First-principles data

1. aluminum nitride (AlN), substitutional hafnium impurity at the aluminum site next to a substitutional lithium impurity at the aluminum site (Hf_Al–Li_Al), charge 0, spin 1/2, about C1 symmetry, nucleus: N with 4 Al at 1.88 to 1.90 Å, 2.91 Å from the atom with the most spin: DD-PBE0 on HSE06 geometries isotropic ¹⁴N hfcc 2.95 MHz, dipolar hyperfine coupling T of ¹⁴N (A∥ = A_iso + 2T) 2.19 MHz, spin density integrated over the atom's Voronoi cell 0.037 electrons